Compound, Symmetry, Case, Method, E_ads(N) from an ML potential on its own relaxed geometry without DFT relaxation [eV]
Nb2VTe4(101), #12, slab: large, "learned potential, on a structure that it relaxed and DFT didn't", 0.76